With GGA-PBEsol, we obtain for Zn at the Σ5 (001) twist grain boundary in fcc Rh (1.38 solute atoms per nm²) (remark: the same calculation in r2SCAN missed its lab check) a segregation energy at the most stable site, relative to the most stable site in bulk Rh (negative = bound) of -0.26 eV.
Calculations on Cl diffusion along the coincidence interface of Rh(111) with N-terminated TiN(111) (matched at 16:13 surface cells, rotated by 13.9°, TiN strained by -0.4% and -0.4%) with r²SCAN (remark: this method missed its lab check; an idealized interface) yield a segregation energy relative to the most stable site in bulk Rh (negative = favourable) of -1.53 eV.